{"formula": "porous organosilicate glass (SiCOH) with a CH3:Si ratio of 2:3 (Si27C18O45H54 model)", "case": "one triplet O2 molecule", "xc": "r²SCAN+rVV10", "remark": "not checked against measurements; the glass is a bond-switching model; the search can miss sites where the gas takes an electron or reacts; in some cells the top is approximate, as no saddle converged, or a lower path may be missing", "median activation energy of permeability for 5 model cells (peak of the lowest-barrier path across the glass, gas-phase reference) [eV]": -0.12, "ZPE-corrected permeation barrier (highest point on the lowest-barrier path through the glass, relative to the free gas, median of 5 cells) [eV]": -0.12, "median migration energy E_m of 5 model cells (deepest site to the peak of the lowest-barrier path across the glass) [eV]": 0.08, "E_diff incl. ZPE (top of easiest path through the glass vs. lowest site, median of 5 cells) [eV]": 0.07}
{"formula": "SiO2 in the amorphous state", "case": "one NO molecule, bottleneck geometry for a single cell: centre to nearest atom of the empty glass 2.04 Å, ring composition 8 Si and 8 O, shortest guest–glass separation N···O 2.47 Å", "xc": "PBE0-D3(BJ) on r²SCAN+rVV10 geometries", "remark": "not checked against measurements; a learned potential made the glass; the search can miss sites where the gas takes an electron or reacts", "E_TS − E_gas for permeation (TS: highest point of the easiest path through the glass, gas: free-gas reference state) [eV]": 0.72, "activation energy for diffusion, from the most stable site to the top of the easiest path through the glass [eV]": 1.05}